DFT results

Q: What does rVV10 give for a neutral In vacancy (site 5 of 6) in In3GaSe2S2 (P3m1) (48-atom cell, from the pure elements)?
A: The formation energy is 2.88 eV.

Q: What does HSE06 give for a neutral Sc antisite on the Zn site (Sc_Zn) in ScCuZnAl (F-43m) (32-atom cell, from the pure elements) (remark: doubtful: it includes the strain energy of another functional's geometry)?
A: The formation energy is 1.80 eV.

Q: What does TM give for a neutral Zr vacancy defect (Vac_Zr) in ZrMoSeTe3 (P3m1) (24-atom cell, from the pure elements) (remark: doubtful: it includes the strain energy of another functional's geometry)?
A: The formation energy is 3.97 eV.

Task: estimate the PBEsol result for a neutral Ge vacancy defect (Vac_Ge) (site 11 of 14) in SnGe14C (P3m1) (48-atom cell, from the pure elements).
Answer: formation energy 2.16 eV

Task: estimate the PBEsol result for a neutral H interstitial in In4GaAlAs6 (Pm) (24-atom cell, from the pure elements).
Answer: formation energy 1.22 eV

Task: estimate the PET-MAD-S 1.6 (machine-learned potential) result for a neutral Al antisite on the Sb site (Al_Sb) in Fr2AlSb2 (C2/c) (30-atom cell, from the pure elements).
Answer: formation energy 1.34 eV

Q: What does HSE06 give for a neutral As vacancy (next to 6 Rh and 3 Ti) in TiRhAs (P31m) (27-atom cell, from the pure elements) (remark: doubtful: it includes the strain energy of another functional's geometry)?
A: The formation energy is 2.56 eV.

Q: What does PBEsol give for a neutral Zr vacancy in Hf3Zr3CoSb2 (P-62m) (27-atom cell, from the pure elements)?
A: The formation energy is 3.05 eV.

Q: What does r²SCAN give for the neutral B self-interstitial (B_i) in V5B2Ge (I4/mcm) (32-atom cell, from the pure elements)?
A: The formation energy is 1.39 eV.

Task: estimate the r²SCAN result for a neutral Si vacancy defect (Vac_Si) (site 1 of 7) in Ge2Si7C (R3m) (30-atom cell, from the pure elements).
Answer: formation energy 2.45 eV

Q: What does mBEEF give for a neutral Sn antisite on the S site (Sn_S) (next to 1 Pt and 2 Sn) in SnPtS2Te2 (Pm) (24-atom cell, from the pure elements) (remark: doubtful: it includes the strain energy of another functional's geometry)?
A: The formation energy is 0.94 eV.

Task: estimate the PBEsol result for the neutral O self-interstitial (O_i) in IrMnO4 (I4_1md) (24-atom cell, from the pure elements).
Answer: formation energy 2.85 eV

Q: What does HSE06 give for a neutral Mg vacancy defect (Vac_Mg) (next to 4 Se and 2 Te) in ordered MgPbSe1.5Te0.5 (P1) (32-atom cell, from the pure elements) (remark: doubtful: it includes the strain energy of another functional's geometry)?
A: The formation energy is 3.33 eV.

Task: estimate the PBEsol result for a neutral Ru-on-Ti antisite in TiWRu3Co3 (P-4m2) (32-atom cell, from the pure elements).
Answer: formation energy 1.67 eV

Q: What does r2SCAN+SOC give for a neutral Pt vacancy (next to 8 Pd and 4 Pt) in Pt3Pd4Au (C2/m) (32-atom cell, from the pure elements) (remark: doubtful: it includes the strain energy of another functional's geometry)?
A: The formation energy is 1.33 eV.

Task: estimate the PBEsol result for a neutral As vacancy in Nb4NiAs (P4/mcc) (24-atom cell, from the pure elements).
Answer: formation energy 2.10 eV

Q: What does PBEsol give for a neutral Ge vacancy defect (Vac_Ge) (site 2 of 2) in ordered Ge0.1875Si0.8125 (C2) (48-atom cell, Ge-rich)?
A: The formation energy is 3.34 eV.

Task: estimate the PBEsol result for a neutral Nb vacancy defect (Vac_Nb) in ordered Hf0.5Ti0.5NbO4 (C2) (36-atom cell, from the pure elements).
Answer: formation energy 0.79 eV

Q: What does r²SCAN give for the neutral La self-interstitial (La_i) in La3Ru2Zn9 (C2/m) (28-atom cell, from the pure elements)?
A: The formation energy is 2.02 eV.

Task: estimate the SevenNet-0 (machine-learned potential) result for a neutral Cs vacancy defect (Vac_Cs) (16-fold site) in Cs4BeP2 (R-3m) (28-atom cell, from the pure elements).
Answer: formation energy 0.72 eV

Q: What does r²SCAN give for a neutral Co antisite on the Zr site (Co_Zr) in ZrCo2Zn (Fm-3m) (32-atom cell, from the pure elements)?
A: The formation energy is 1.42 eV.

Q: What does LDA give for a neutral Zn antisite on the Hg site (Zn_Hg) in ordered Mg0.25Hg0.25Zn0.5Te (P3m1) (32-atom cell, from the pure elements) (remark: doubtful: the cell isn't fully relaxed)?
A: The formation energy is -0.63 eV.

Task: estimate the r2SCAN+D3(BJ) result for a neutral Pt vacancy defect (Vac_Pt) (site 2 of 2) in Pt4Cu3 (R3) (28-atom cell, Cu-rich) (remark: doubtful: it includes the strain energy of another functional's geometry).
Answer: formation energy 1.43 eV

Q: What does r²SCAN give for a neutral Ra vacancy defect (Vac_Ra) in Li2RaSiS4 (I-42m) (32-atom cell, from the pure elements)?
A: The formation energy is 7.90 eV.

Q: What does vdW-DF2 give for a neutral Y vacancy defect (Vac_Y) in YGaF6 (Fm-3m) (32-atom cell, from the pure elements) (remark: doubtful: it includes the strain energy of another functional's geometry)?
A: The formation energy is 20.81 eV.

Task: estimate the LDA result for a neutral Te antisite on the S site (Te_S) (site 2 of 2) in ordered MoS0.5Se0.75Te0.75 (P1) (24-atom cell, from the pure elements) (remark: doubtful: it includes the strain energy of another functional's geometry).
Answer: formation energy 1.15 eV

Task: estimate the r²SCAN result for a neutral Rb vacancy in RbLiCrO4 (P31c) (42-atom cell, from the pure elements).
Answer: formation energy 5.96 eV

Task: estimate the HSE06 result for a neutral Ge vacancy (site 3 of 15) in Ge15C (P1) (32-atom cell, Ge-rich) (remark: doubtful: it includes the strain energy of another functional's geometry).
Answer: formation energy 2.58 eV

Q: What does PET-MAD-S 1.6 (machine-learned potential) give for a neutral Ir vacancy (site 2 of 3) in Sc6Ir5Pt (Cmmm) (36-atom cell, from the pure elements)?
A: The formation energy is 2.15 eV.

Q: What does SOGGA give for a neutral In antisite on the Ga site (In_Ga) (site 2 of 3) in InGa5P6 (P2) (24-atom cell, from the pure elements)?
A: The formation energy is 0.54 eV.

Task: estimate the r²SCAN result for a neutral vanadium antisite on the Ti site in TiV7 (R-3m) (32-atom cell, Ti-rich).
Answer: formation energy -0.37 eV

Task: estimate the HSE06 result for a neutral Au-on-In antisite in CrAu6In (P4/mmm) (32-atom cell, from the pure elements) (remark: not the ground state; doubtful: it includes the strain energy of another functional's geometry).
Answer: formation energy 0.40 eV